formula & symmetry & system & theory & result \\
\hline
In3GaN4 & Cm & - & HSE06 & net moment 0.00 μB per atom \\
BSe$_{2}$ & P2$_{1}$/c & - & HSE06 & theoretical least direct gap 2.67 eV \\
Bi$_{6}$Zn$_{2}$Ru$_{8}$O$_{27}$(10$\bar{1}$) slab & C2 & - & r2SCAN & work function 4.55 eV \\
KAuO$_{2}$ & Pmmm & - & r2SCAN & shear modulus 25 GPa; Young's modulus 66 GPa \\
ZrNiZn$_{4}$(210) slab & Pmma & no spin & r2SCAN & surface energy 1.65 J/m² \\
Sn$_{4}$S$_{5}$ & C2/m & - & r2SCAN & density 4.47 g/cm³; energy above competing phases 31 meV/atom; cohesive energy 3.55 eV/atom \\
SrZn$_{2}$As$_{2}$ & P$\bar{3}$m1 & - & r2SCAN & energy of formation -0.81 eV per atom \\
Sc$_{2}$HfN$_{3}$ & P$\bar{3}$m1 & - & r2SCAN & bulk modulus 232 GPa \\